With MACE-MPA-0+D3(BJ) (machine-learned potential), we obtain for 1T-HfSe2 (biaxially strained by +1% in the (0001) plane) a V/N of 24 Å^3/atom.
With PBE+D4, we obtain for monoclinic ZnSiO3 [Cm] (+2% (001) biaxial strain, out-of-plane dimension fixed) (remark: doubtful) a directional harmonic mean hole mass ⟨1/mh*⟩⁻¹ of 1.450 m_e.
Calculations on CoPtSi2Ge2 [R-3m] with DFT-PBEsol yield a D(EF) of 0.234 states/eV per atom.
With PBE+D3(BJ), we obtain for monoclinic Zr3S2Se4 [C2/m] an enthalpy of formation of -1.5 eV/atom.
Calculations on tetragonal In2AlAs3 [I-4m2] with DFT-PBE yield a K0 of 54 GPa.
With PET-OMAD-S (machine-learned potential), we obtain for hexagonal V4InC3 [P6_3/mmc] (biaxially strained by +4.5% in the (0001) plane) a V/N of 11 Å^3/atom.
Calculations on monoclinic Mg4GeSiO8 [C2/m] (lattice parameters set to Mg4SnSiO8 values) with DFT-PBE yield a static εr of 17.
With SevenNet-l3i5 (machine-learned potential), we obtain for Ti4NbN5 [C2/m] (remark: without LO-TO splitting) a highest optical phonon frequency at Γ of 581 cm⁻¹.